Simulation summary

Calculations on rock salt-type GaN:Mg,W (12.5% Mg, 4.17% W, relative to all cations) (zero stress, one Ga₄₀Mg₆W₂N₄₈ special quasirandom structure (SQS)) with DFT (LDA) (remark: the same calculation in r2SCAN+rVV10 missed its lab check) yield a ΔE relative to wurtzite of 597.7 meV per formula unit.
With DFT (r2SCAN), we obtain for an O atom (bonded to 4 In; 3.31 Å from the defect) at an O vacancy holding one H (charge +1; as H on metal; the missing O was bonded to 4 In; nearest metals In at 2.1 Å, In at 2.2 Å, In at 2.6 Å, In at 2.6 Å and In at 3.7 Å) in amorphous In-Ga-Zn-O (In:Ga:Zn = 3:1:1) (remark: not checked against measurements; a learned potential made the glass; without the cell's charged background, about 0.2 eV higher per unit of positive charge; with the core hole its sign may differ) an initial-state chemical shift of the O 1s binding energy from its mean in the defect-free film of -0.23 eV and an initial-state ΔBE(O 1s) vs. the same atom without the defect of -0.12 eV.
With r²SCAN-D4/SMD//B3LYP-D4, we obtain for the aqueous cleavage of the Si-O bond of SiF-O at a corner of the prism Si6O9, on the edge between its two triangles, whose other corners bear H (a cluster model of SiO2) by HF with H3O⁺ (explicit solvation by 3 extra waters, 1 molar etchant in preassociated form, associative channel, distinct from the lowest channel identified) (remark: this method missed its lab check) a largest free energy barrier at 25 °C measured from the reactants or any preceding minimum of 64.8 kJ/mol.
With DFT (LDA), we obtain for m-phase Hf₀.₅Zr₀.₅O₂ (P21/c) containing aluminum at 6.25% and phosphorus at 6.25% of all cations (zero stress, one Hf₁₄Zr₁₄Al₂P₂O₆₄ special quasirandom structure (SQS)) (remark: not checked against measurements; a more distorted form of the stress-free monoclinic phase is lower) an energy above the polar orthorhombic phase (Pca2_1) of -50.3 meV per formula unit.
With HSE06 on r²SCAN geometries, we obtain for an O atom (bonded to 2 In and 1 Ga; 3.39 Å from the defect) at an O vacancy with one H 4.4 Å away (charge +1; as H on metal; the missing O was bonded to 1 In and 2 Ga; the metals nearest to the vacant site are Ga at 2.1 Å, Ga at 2.5 Å, In at 2.7 Å, In at 3.1 Å and Ga at 3.2 Å) in amorphous In-Ga oxide (In:Ga = 2:1) (remark: such values missed their lab check; a learned potential made the glass) a C_Q (e²qQ/h) of ¹⁷O of 5.61 MHz.
Calculations on Si₃H₈* scission to SiH₃SiH₂SiH₂* + H* over Ni-terminated δ-phase Ni₂Si (100) (lattice axes b < a < c) carrying 2.9 preadsorbed CH₂CHCH₂ per nm² (slab cell with a surface area of 1.05 nm²) with rev-vdW-DF2 (remark: this method missed its lab check on clean surfaces' barriers; the layer rearranges into a higher form than its reference, and a lower one may exist; an adsorbate has partly split; it may split as it lands) yield an activation energy (E_a) relative to the adsorbed reactant state of 0.35 eV.
Calculations on C on Si's site next to a vacancy of N in beta-Si3N4 [P63/m] (on the N site with 3 Si neighbours at a mean 1.73 Å, net spin 0 μB at charge +1 and 1 μB at charge 0) with HISS (remark: such values missed their lab check) yield a Franck–Condon relaxation energy in charge state +1 after a vertical transition from charge state 0 of 1.27 eV, a Huang–Rhys factor S for relaxation in charge state +1 from the geometry of charge state 0 of 14, a 1D effective phonon energy ħΩ, charge +1, +1/0 CCD of 89 meV, a Franck–Condon relaxation energy in charge state 0 after a vertical transition from charge state +1 of 0.95 eV, a Huang–Rhys factor S for relaxation in charge state 0 from the geometry of charge state +1 of 11 and a 1D effective phonon energy ħΩ, charge 0, +1/0 CCD of 80 meV.
Calculations on a Ga atom (bonded to 4 O at 1.80 to 1.90 Å) (the lower in coupling of 2 such) in amorphous In-Ga-Zn oxide (In:Ga:Zn = 1:4:1) (defect-free, quenched sample 8) with r²SCAN with semicore states (remark: such values missed their lab check; a learned potential made the glass) yield a gallium-71 quadrupolar coupling C_Q of -20.9 MHz.
With RPBE//rev-vdW-DF2, we obtain for SiCl₂I₂ adsorbed on the Si-terminated HfSi(210) surface (b < c < a) (remark: the same calculation in rev-vdW-DF2 missed its lab check; a pose with a barely broken bond is lower; some starts fell apart, so it may be short-lived) an adsorption energy E_ads (negative = bound) of -0.87 eV and a formation energy with HCl(g), SiH₄(g), HI(g) and H₂(g) as reference species of -3.36 eV.
Calculations on a Sn atom (bonded to 2 N, and to Al of the surface) of intact adsorbed Sn(NMe2)4 on bare Al(111) (coverage 0.91 per nm²) with r²SCAN+rVV10 (remark: partly dissociated, with a bond stretched by over 18%; at best metastable, as a reacted form is lower) yield a tin–nitrogen bond length of 2.07 Å, a length of the Sn-Al bond to the substrate of 2.99 Å and a perpendicular height above the outermost heavy atom of the adsorbate-free substrate of 2.8 Å.
With r²SCAN+rVV10, we obtain for a Pca2_1 Hf₀.₅Zr₀.₅O₂(001) ferroelectric capacitor with Ni(001) electrodes under short-circuit boundary conditions (thickness: 4 cation planes, alloy: ordered, electrodes: fcc Ni strained to the film, model: abrupt single-domain, P reference: cubic fluorite, plane numbering: along P) (remark: not checked against measurements) a PDOS of cation plane 1 at the Fermi level of 0.036 per eV per cation, a PDOS of cation plane 2 at the Fermi level of 0.0025 per eV per cation, a PDOS of cation plane 3 at the Fermi level of 0.0045 per eV per cation and a PDOS of cation plane 4 at the Fermi level of 0.072 per eV per cation.
Calculations on NH2 on Te's site in free-standing monolayer 2H-MoTe2 with hybrid DFT (HSE06) (remark: not checked against measurements) yield a formation energy when neutral (from N2 gas, H2 gas and solid Te) of 0.70 eV.
With r²SCAN ΔSCF on r²SCAN+rVV10 geometries, we obtain for a C atom (in C4H13NSi2; bonded to 3 H and Si; one of 4 alike) of reacted SiMe3(NHSiMe3) (split into C4H13NSi2 (on Ir) and 2 × CH3 (on Ir)) on clean Ir(111) (at a coverage of 0.98/nm²) (remark: not checked against measurements; other products may be lower; a charge-transfer final state, so the main line may lie higher) a core-level C 1s binding-energy shift (relative to C bonded to 3 H and Si in gaseous SiMe3(NHSiMe3), after adding the adsorbate-free surface's work function) of 0.00 eV.
With HSE06-D3(BJ)//r²SCAN+rVV10, we obtain for the reaction O-TiBr3* + H2O → O-TiBr2(OH)* + HBr (co-reactant's ligand exchange; following O-H* + TiBr4 → O-TiBr3* + HBr; the grafted Ti is bonded to one O and one OH of the surface) on hydroxylated anatase TiO2(001), with 4.7 terminal OH per nm² (1.28 nm² cell) (remark: not checked against measurements) a reactant adsorption energy (negative if bound) of -0.76 eV, a reaction energy with both reactants and products at infinite separation of 0.21 eV, a reaction energy at the most stable site found, from separated reactants to separated products of -0.01 eV, an energy of reaction from isolated reactants to adsorbed products, before any product desorbs of -0.24 eV and a desorption energy E_des (gaseous product) of 0.45 eV.
Calculations on Al on Y's site next to Ca on Y's site in cubic Y2O3 [Ia-3] (charge -1, on the Y site with 6 O at 2.25 to 2.33 Å, atom: O with 1 Al at 1.85 Å, 2 Y at 2.38 to 2.40 Å and 1 Ca at 2.57 Å, 1.8 Å from the defect) with HSE06 ΔSCF on r²SCAN geometries (remark: such values missed their lab check) yield an O 1s binding energy shift with respect to the pristine bulk of -0.31 eV.
With HISS, we obtain for a vanadium-on-Hf substitution in hafnon (hafnium silicate) (overall spin moment 0 μB when the defect charge is +1, 1 μB when it is 0) a mass-weighted lattice relaxation ΔQ between the +1 and 0 charge states of 1.73 amu^½ Å and a maximum atomic displacement between charge states +1 and 0 of 0.11 Å.
With ωB97M-V//ωB97X-D3(BJ), we obtain for the ligand-exchange pathway from SiHCl(CH₃)₂ + SiH₄ to SiH₂ClCH₃ + SiH₃CH₃ in the gas phase (remark: not checked against measurements) a molar reaction enthalpy Δ_rH at T = 298 K of 12.3 kJ/mol, a Gibbs free energy of the products relative to the reactants at 100 °C and 1 bar of 7.1 kJ/mol, a Gibbs free energy of the products relative to the reactants at 200 °C and 1 bar of 5.8 kJ/mol, a Gibbs free energy of the products relative to the reactants at 300 °C and 1 bar of 4.5 kJ/mol and a Gibbs free energy of the products relative to the reactants at 400 °C and 1 bar of 3.2 kJ/mol.
Calculations on a single Al adatom at a B step (with a triangular microfacet) of Ru(0001) with r²SCAN+rVV10 (remark: this method missed its lab check on barriers; the slab's magnetism may be an artefact) yield a hop barrier on the terrace at the top of the step of 0.215 eV, a step-edge diffusion barrier (hopping along the step's foot) of 0.296 eV and an Ehrlich-Schwoebel (ES) barrier, hopping mechanism, as descent saddle minus terrace saddle of 0.584 eV.
Calculations on SiH₃N(CH₃)₂ on Si-terminated C54 TiSi₂(111) with preadsorbed CH₃CH(CH₃)O (4.4 nm⁻²) (slab cell with a surface area of 1.36 nm²) with rev-vdW-DF2 (remark: this method missed its lab check on clean surfaces; the surface itself rearranges; the layer rearranges into a lower form than its reference; an adsorbed state may be short-lived; it may split as it lands; the search may have missed a lower arrangement of the layer; it binds differently on the clean surface) yield a ΔE_ads relative to the clean surface (positive = weaker adsorption) of 0.70 eV.
Calculations on an ordered monolayer of the alcohol C12H26O (R-OH → RO* + ½ H2, R = dodecyl) on clean Ta(110) (3.72 × 10¹⁴ molecules/cm², 2 per cell) with r²SCAN+rVV10 on rev-vdW-DF2 geometries (remark: not checked against measurements) yield a per-molecule reaction energy ΔE_r (from the uncoated surface and gaseous reactant, ΔE_r < 0 favorable) of -3.39 eV and a surface work function prior to functionalisation of 5.02 eV.
With r²SCAN+rVV10, we obtain for the etch step (*O)2(*S)SiF + HF(g) + NH3(g) → (*O)2SiF2 + *SH + NH3(g) (HF breaking the Si-S back bond, with NH3 as the proton's relay; S in place of one of the site's O neighbours) on single-silanol-terminated (101) surface of α-cristobalite SiO₂ with a hydroxyl density of 4.9 nm⁻² (A_cell = 1.63 nm²) (remark: this method missed its lab check on barriers; a proton is already shared or passed in the adsorbed state) a reaction barrier measured from the adsorbed initial state of 1.12 eV and a maximum energy increase from any state to any later state along the reaction path, counting desorption of 1.61 eV.
Calculations on V_Ga near the Al₂O₃/In₀.₅Ga₀.₅As(001) interface with As termination (depth 5.4 Å in In₀.₅Ga₀.₅As from interface 2, the lower (001) In₀.₅Ga₀.₅As face, As-terminated, in contact with Al₂O₃, bonded to 4 As) with hybrid DFT (HSE06) (remark: one site in one model) yield an integrated spin density in charge state -2 of 1 μ_B, a d_min(As–As) across the vacancy, q = -2 of 3.48 Å and a maximum Hirshfeld spin moment on a single atom (As), charge state -2 of 0.56 μ_B.
Calculations on a metal–ferroelectric–metal stack (Pca2_1 Hf₀.₅Zr₀.₅O₂ (001) film, ZrN (001) electrodes, short-circuited) (8 cation planes thick, ordered alloy, rock-salt ZrN strained to fit the film, abrupt single-domain model, polarization counted from cubic fluorite, at the interface that the polarization points away from) with r²SCAN+rVV10 (remark: not checked against measurements; the film reconstructed here) yield a distance between the film's outermost cation plane and the first electrode plane of 3.03 Å, a Δz_buckling (first electrode layer) of 0.13 Å, a Bader charge per unit area of the electrode half nearer the interface of 2.57 e/nm², a mean Bader charge on the outermost oxygen atoms of the film of -1.34 e and a maximum height of the film's O atoms above its outermost cation plane of 1.00 Å.
With RPBE, we obtain for Cr at the Ir/TiN coincidence phase boundary with (111) planes facing each other and Ti-terminated TiN (1 solute per 1.02 nm², 16:13 surface unit cell match, twist angle 13.9°, TiN strain 0.8% and 0.8%) (remark: the same calculation in r2SCAN missed its lab check; an idealized interface, with no sites tried inside the TiN; the conductor would break within itself first) a Δ(2γ_int) per solute atom in the Rice-Wang model, solute on the Ir fracture surface (negative = embrittling) of -0.37 eV.